Fe8Ge in I4/mmm | r2SCAN | volume: 12.1 Å³ per atom
LaYMgO4 in P4/nmm, tetragonal | r2SCAN | density: 4.71 g/cm³ | energy above competing phases: 348 meV/atom | cohesive energy: 6.22 eV/atom
MnCu2 in Cmme, orthorhombic | r2SCAN | magnetic moment: 0.00 μB per atom
KBa2Nb2MoO9 in P-3m1, trigonal | HSE06 | theoretical band gap: 1.00 eV